Computed values

Task: estimate the DFT-HSE06 result for a Zr atom occupying a Hf lattice site (ZrHf) (4-fold site) in Hf6PdAs2 [P31m] (1 out of 18).
Answer: ΔE_sub -0.07 eV

Task: estimate the r2SCAN+rVV10+SOC result for a sheet of UO2F2 [R-3m] (2 layers).
Answer: E_vac − E_CBM 6.82 eV

Q: What does DFT-r2SCAN give for a neutral As vacancy in Mg4As3 [I-43d] (56-atom cell, Mg-rich)?
A: The formation energy is -1.80 eV.

Q: What does DFT-r2SCAN give for a Mn atom occupying a Cu lattice site (MnCu) in BeCu2SiTe4 [I-42m] (1 out of 8) (remark: doubtful: the moment doesn't fit the electron count, so bands are partly filled on this k-mesh)?
A: The M_tot per cell is 4.497 μB and the largest single-site spin moment (m_max) is 4.311 μB.

Task: estimate the DFT-PBEsol result for a neutral Ag vacancy (next to 8 Ag, 2 Au and 1 Sn) in Au3Ag7Sn [P3m1] (33-atom cell).
Answer: mean density of states in a window of roughly ±0.4 eV centred on EF 0.296 states/eV per atom

Q: What does r2SCAN+D3(BJ)-ATM give for a neutral Sb-on-As antisite defect (SbAs) (site 3 of 3) in Ga7As5Sb2 [Imm2] (28-atom cell, chemical potentials of the pure elements)?
A: The formation energy is 0.55 eV.

Task: estimate the DFT-r2SCAN result for the (110) face of Pb2SeTe [P2/m] (7.7-Å-thick slab).
Answer: E_vac − E_CBM 3.99 eV

Q: What does DFT-PBEsol give for a neutral In vacancy in RhPd2In4 [I4/mmm] (28-atom cell, from the pure elements)?
A: The formation energy is 1.30 eV.